Calculated properties

Within DFT (PBE), Sc₂Ni₃Al₄Si₆ (I4/mmm) is found to have a theoretical density of 3.94 g/cm³, a signed distance to the hull of all other phases (positive above) of 44 meV/atom, a cohesive energy of 4.73 eV atom⁻¹ and a density of states at the Fermi energy of 0.24 per eV per atom. Within r2SCAN+rVV10, CdMnI₄ (I4̄) is found to have a theoretical density of 4.73 g/cm³, a signed distance to the hull of all other phases (positive above) of 44 meV/atom and a cohesive energy of 2.48 eV atom⁻¹. Within DFT (r2SCAN), U₂N₂Te (I4/mmm) is found to have a theoretical density of 10.76 g/cm³ and a cohesive energy of 6.23 eV atom⁻¹. When U2N2Te (I4/mmm) is measured, the density is 10.64 g/cm³ ((Na0.25Bi0.75)2O2Cl type, X-ray density). Within DFT (PBE), LiMg2MnO4 (C2/m) is found to have a theoretical density of 3.93 g/cm³, a signed distance to the hull of all other phases (positive above) of 72 meV/atom, a cohesive energy of 4.82 eV atom⁻¹ and a density of states at the Fermi energy of 0.07 per eV per atom. CuPdO₂ (Pmna) was studied in DFT (PBE), where its theoretical density equals 6.99 g/cm³ and its cohesive energy equals 3.91 eV atom⁻¹. Within r2SCAN+rVV10, Cs₂RbCaCl₅ (Pmc2₁) is found to have a theoretical density of 2.89 g/cm³, a signed distance to the hull of all other phases (positive above) of 34 meV/atom and a cohesive energy of 3.73 eV atom⁻¹. Within r2SCAN+U+rVV10, FeThI₅Br (P1) is found to have a theoretical density of 5.50 g/cm³ and a signed distance to the hull of all other phases (positive above) of 84 meV/atom. GdNiP (P6₃/mmc) was studied in DFT (r2SCAN), where its theoretical density equals 7.92 g/cm³, its cohesive energy equals 5.31 eV atom⁻¹ and its density of states at the Fermi energy equals 0.37 per eV per atom. Cs₄MgCdSe₄ (I222) was studied in r2SCAN+rVV10, where its theoretical density equals 4.40 g/cm³, its signed distance to the hull of all other phases (positive above) equals 0 meV/atom and its cohesive energy equals 3.07 eV atom⁻¹. Fe8Al (R-3) was studied in DFT (r2SCAN), where its theoretical density equals 7.36 g/cm³, its signed distance to the hull of all other phases (positive above) equals 1 meV/atom, its cohesive energy equals 4.64 eV atom⁻¹ and its density of states at the Fermi energy equals 0.50 per eV per atom. CuOsF₆ (R3̄) was studied in DFT (r2SCAN), where its theoretical density equals 6.01 g/cm³, its signed distance to the hull of all other phases (positive above) equals 9 meV/atom and its cohesive energy equals 4.03 eV atom⁻¹. Within DFT (PBE), Ca₂In (Pnma) is found to have a theoretical density of 3.33 g/cm³, a cohesive energy of 2.42 eV atom⁻¹ and a density of states at the Fermi energy of 0.78 per eV per atom.